First-principles data

- model 4 of a 4H-SiC slab with SiO2-covered polar surfaces, Si atom (bonded to 1 F at 1.64 Å and 4 O at 1.68 to 1.74 Å; bonded to the added F; 2.4 Å into the amorphous SiO2 from the interface at the Si face (0001) of 4H-SiC) at a regular C-C bond with added F (charge -1; 0.2 Å into the 4H-SiC from the interface at the Si face (0001) of 4H-SiC) in a stack: HSE (remark: one small model of the interface; the passivant doesn't stay bonded at the defect) net charge on Si from ground-state IAO population analysis 1.81 e
- SiO2 on Si0.5Ge0.5(001) strained to Si, Si atom (bonded to 4 O at 1.53 to 1.69 Å; 1.5 Å from the defect's centre; 4.0 Å into the amorphous SiO2 from the interface) at an O dangling bond (backed by one Si) (charge -1; 5.5 Å into the amorphous SiO2 from the interface) in a stack: HSE (remark: one small model of the interface; the alloy is an ordered stand-in) net charge on Si from ground-state IAO population analysis 1.72 e
- a-Al2O3-coated a-SiO2, Si atom (bonded to 1 H at 1.48 Å and 4 O at 1.70 to 1.78 Å; bonded to the added H; 4.1 Å into the amorphous SiO2 from the interface) at interstitial H (charge -1; 4.5 Å into the amorphous SiO2 from the interface) in a stack: HSE (remark: one small model of the interface) net charge on Si from ground-state IAO population analysis 1.52 e
- Si0.75Ge0.25(001) channel strained to Si with HfO2/SiO2 as gate dielectric, Si atom (bonded to 3 Si at 2.34 to 2.51 Å; 2.2 Å from the defect's centre; 3.2 Å into the Si0.75Ge0.25 from the Si0.75Ge0.25/SiO2 interface at the channel's upper face) at a Si vacancy (charge 0; 1.7 Å into the Si0.75Ge0.25 from the Si0.75Ge0.25/SiO2 interface at the channel's upper face) in a stack: HSE (remark: one small model of the interface; the alloy is an ordered stand-in; atoms move off their sites) net charge on Si from ground-state IAO population analysis 0.01 e
- Si4O5N2 on (001)-oriented Si, Si atom (bonded to 2 O at 1.66 to 1.75 Å, 1 N at 1.72 Å and 1 Si at 2.58 Å; 1.8 Å from the defect's centre; 1.3 Å into the amorphous Si4O5N2 from the interface) at an N vacancy (charge +1; 0.4 Å into the amorphous Si4O5N2 from the interface) in a stack: HSE (remark: one small model of the interface; atoms move off their sites) net charge on Si from ground-state IAO population analysis 1.28 e
- SiO2 on (111)-oriented Si, Si atom (bonded to 2 O at 1.65 to 1.66 Å and 1 Si at 2.36 Å; 0.0 Å from the defect's centre; 1.4 Å into the amorphous SiO2 from the interface) at a Si dangling bond (backed by two O and one Si) (charge 0; spin moment 1 μB; 1.4 Å into the amorphous SiO2 from the interface) in a stack: HSE (remark: one small model of the interface) net charge on Si from ground-state IAO population analysis 0.99 e
- Al0.25Ga0.75N capped with Si3N4 on its polar surfaces, Si atom (bonded to 3 N at 1.70 to 1.75 Å; 0.0 Å from the defect's centre; 5.1 Å into the amorphous Si3N4 from the interface at the N face (000-1) of Al0.25Ga0.75N) at a Si dangling bond (backed by three N) (charge 0; spin moment 1 μB; 5.1 Å into the amorphous Si3N4 from the interface at the N face (000-1) of Al0.25Ga0.75N) in a stack: HSE (remark: one small model of the interface) net charge on Si from ground-state IAO population analysis 1.09 e
- Si3N4 on (001)-oriented Si, Si atom (bonded to 1 H at 1.48 Å, 1 N at 1.80 Å and 2 Si at 2.41 to 2.47 Å; bonded to the added H; 0.5 Å into the Si from the interface) at interstitial H (charge -1; 1.0 Å into the Si from the interface) in a stack: HSE (remark: one small model of the interface) net charge on Si from ground-state IAO population analysis 0.42 e
- Al2SiO5/GaN(0001), added Si atom (bonded to 3 N at 1.70 to 1.71 Å; 1.4 Å into the GaN from the interface at the Ga face (0001) of GaN) at a Ga dangling bond (backed by three N) with Si in place of the Ga (charge +2; 1.4 Å into the GaN from the interface at the Ga face (0001) of GaN) in a stack: HSE (remark: one small model of the interface) net charge on Si from ground-state IAO population analysis 1.49 e
- HfO2-on-SiO2 dielectric stack on the (001) surface of silicon, Si atom (bonded to 4 Si at 2.36 to 2.39 Å; 5.6 Å from the defect's centre; 1.8 Å into the Si from the Si/SiO2 interface at the channel's upper face) at interstitial H (charge -1; 1.4 Å into the amorphous SiO2 from the Si/SiO2 interface at the channel's upper face) in a stack: HSE (remark: one small model of the interface) net charge on Si from ground-state IAO population analysis -0.18 e
- amorphous HfO2 on amorphous SiO2, Si atom (bonded to 3 O at 1.59 to 1.61 Å and 1 F at 1.63 Å; bonded to the added F; 1.3 Å into the amorphous SiO2 from the interface) at an O vacancy with added 2 F (charge 0; 0.5 Å into the amorphous HfO2 from the interface) in a stack: HSE (remark: one small model of the interface; includes a wider rearrangement of the stack) net charge on Si from ground-state IAO population analysis 1.86 e